According to HSE, a Bi-on-Sb substitution (BiSb) in Ni2AuInSb [P3m1, trigonal] (substitution level 1/6) has a substitution energy of 0.79 eV. According to r²SCAN, the (100) surface of MgCd2SSe2 [Cmc21] (18.9 Å film) has a γ_surf of 0.37 J m⁻². According to WC, a thin film exposing the (101) face of Ag2In (thickness ≈ 8 Å, indexed as {610} in the underlying cubic cell, Au substituted for the outermost In) has a density of states N(E) averaged over approximately E_F ± 0.2 eV of 0.312 states/eV per atom. At the r²SCAN level, a Ba2HgPSb(100) slab [P21/m, monoclinic] (7.6 Å thick layer) shows a γ_surf of 0.32 J m⁻². At the MACE-MPA-0 (machine-learned potential) level, Co substituting for Ni (site 2 of 3) in MgHf2Ni9 [C2/m] (1 in 27) shows a substitution energy of 0.24 eV. At the GGA-PBEsol level, a H-on-O substitution (HO) in BeO (beryllia) [P42/mnm, tetragonal] (substitution level 1/32) shows a substitution energy of 8.86 eV. At the HSE level, a thin film exposing the (100) face of Sc3SiN (thickness ≈ 9 Å, indices referred to the ordered cell) shows a vacuum work function of 2.40 eV. According to r²SCAN, Sc substituting for As in Cu3AsS4 [P-43m] (1 in 4) has a lattice constant a of 5.274 angstrom, a mean distance between the dopant and its 4 nearest neighbours of 2.459 angstrom and a change in average atomic volume of 1.035 %. According to HSE, InAl2AsSb2 [P1, triclinic] has a calculated largest gap near E_F of 0.950 eV and a calculated E_LUMO − E_HOMO of 0.950 eV. According to DFT-LDA, an isolated sheet of ZrSe2 (zirconium diselenide) [P63mc, hexagonal] (layer number N = 1) (remark: doubtful: the gap is so narrow that the bands may be inverted) has a m_h* (harmonic average over directions) of 0.153 m₀. At the r2SCAN+rVV10+SOC level, Al substituting for In in Hf2Nb2In [I4/mmm] (1 in 5) shows a density of states N(E) averaged over approximately E_F ± 0.4 eV of 0.852 states/eV per atom. At the HSE level, Mo substituting for Rh in Nb3Rh [Pm-3n] (1 in 8) (remark: doubtful) shows a substitution energy of 1.44 eV. According to HSE, Ca3Ga2P4 [C2/c, monoclinic] has a mean interatomic distance between calcium and its 6 nearest neighbouring atoms of 3.007 angstrom. According to GGA-PBEsol, a Co-on-Pd substitution (CoPd) in FePd2Ni7 [P2/m, monoclinic] (substitution level 1/6) has a density of states N(E) averaged over approximately E_F ± 0.4 eV of 1.244 states/eV per atom, a near-E_F spin polarization of -58.57 %, a total spin magnetic moment of the cell of 24.97 μ_B and a maximum local spin moment of 2.762 μ_B. According to HSE, the (100) surface of Pb4GeTe5 [I4] (15.0 Å film) has an average nearest-neighbor distance of 2.991 angstrom, a separation of the film's two opposite outermost atomic planes of 14.34 angstrom and a shortest interatomic distance d_min of 2.664 angstrom. At the HSE level, an Al3B2As5(100) slab [I-4m2, tetragonal] (7.4 Å thick layer) shows a conduction band minimum below the vacuum level of 4.29 eV. According to r²SCAN, the (001) surface of HfTi2Sb [Cmcm] (3.9 Å film) has a density of states N(E) averaged over approximately E_F ± 0.2 eV of 1.620 states/eV per atom. At the PET-OMat-S (machine-learned potential) level, a Hg-on-Al substitution (HgAl) in NiCu2Al [P4/mmm, tetragonal] (substitution level 1/8) shows a substitution energy of 1.85 eV. At the MS2 level, a neutral Si vacancy defect (VSi) (next to 4 Mo, 1 Nb and 5 Si) in NbWMo2Si8 [I4/mmm, tetragonal] (cell size N_atoms = 24) shows a density of states N(E) averaged over approximately E_F ± 0.4 eV of 0.369 states/eV per atom. According to r²SCAN, a Pb2Sn2S3Se(10-10) slab [R-3m, rhombohedral] (6.0 Å thick layer) has an average nearest-neighbor distance of 2.663 angstrom, a separation of the film's two opposite outermost atomic planes of 6.796 angstrom and a shortest interatomic distance d_min of 2.390 angstrom. According to HSE, a Se-on-P substitution (SeP) (4-fold site) in Na3Ca3AlP4 [P63mc, hexagonal] (substitution level 1/16) has a calculated largest gap near E_F of 1.796 eV and a calculated E_LUMO − E_HOMO of 0.000 eV. At the GGA-PBEsol level, a Cd-on-Pd substitution (CdPd) (12-fold site) in SrPd3P [C2/m, monoclinic] (substitution level 1/18) shows a density of states N(E) averaged over approximately E_F ± 0.4 eV of 0.387 states/eV per atom. According to HSE06+BSE, an isolated sheet of Nb3SBr7 [P3m1, trigonal] (layer number N = 1) has an exciton binding energy (lowest direct state) of 1.149 eV. According to r²SCAN, Fe3Ge [Pm-3m] has a lattice constant a of 3.667 angstrom. Measurements on Fe3Ge (Pm-3m) find a = 3.66 Å (cubic L1_2 (ε1)).